Simulation summary

[MVS] EuMn2P2 [P-3m1, No. 164]: net spin moment = 2.43 μB per atom
[DFT (LDA)] cubic Ni4N, +2.4% biaxial strain in the (001) plane: net spin moment = 0.30 μB per atom
[DFT (LDA)] Cr3Si [Fm-3m, No. 225]: net spin moment = 0.00 μB per atom
[hybrid DFT (HSE06)] Ti4Zn3Hg [I4/mmm, No. 139]: net spin moment = 0.49 μB per atom
[r2SCAN+rVV10] MnIrCo4 [F-43m, No. 216]: net spin moment = 2.00 μB per atom
[LDA (VWN)] Co2PtNi [I4/mmm, No. 139], -2% biaxial strain in the (100) plane: net spin moment = 1.13 μB per atom
[WC] Cs2KCuF6 [Fm-3m, No. 225], -2.4% biaxial strain in the (111) plane: net spin moment = 0.20 μB per atom
[DFT (PBEsol)] Y4Co4InGa [C2/m, No. 12]: net spin moment = 0.08 μB per atom
[hybrid DFT (HSE06)] PdFeOTe [P4/nmm, No. 129]: net spin moment = 1.09 μB per atom
[PBEsol+SOC] CaFe2Si2 [I4/mmm], +1% uniaxial strain along [100]: net spin moment = 0.56 μB per atom
[r2SCAN+SOC] MoFe2AlN [P4/mmm, No. 123]: net spin moment = 0.81 μB per atom
[r2SCAN+rVV10] La2MnO4 [I4/mmm, No. 139] (remark: not the ground state): net spin moment = 0.64 μB per atom
[HSE03] Mn7Al2 [P-3m1, No. 164]: net spin moment = 3.22 μB per atom
[PBEsol+SOC] Gd2MnCo2 [Immm, No. 71]: net spin moment = 2.21 μB per atom
[DFT (LDA)] Ni2AuAl [P4/mmm], on the lattice of Ni2AuGa: net spin moment = 0.00 μB per atom
[HISS] Hf2FeCoAl8 [I4/mmm, No. 139]: net spin moment = 0.11 μB per atom